With HSEsol, we obtain for a $\mathrm{Ag_{Cu}}$ center (next to 10 Cu and 2 Rh) in Cu$_{8}$Rh (space group I4/mmm, tetragonal) (1-in-24 replacement) a density of states within about 0.4 eV of the Fermi level of 0.280 states/eV per atom. With DFT (PBEsol), we obtain for a neutral $\mathrm{Pd_{Cu}}$ center (5-fold site) in Cu$_{3}$Ge$_{4}$La$_{2}$Pd (space group P$\bar{4}$m2, tetragonal) (supercell of 30 atoms) a density of states within about 0.4 eV of the Fermi level of 0.442 states/eV per atom.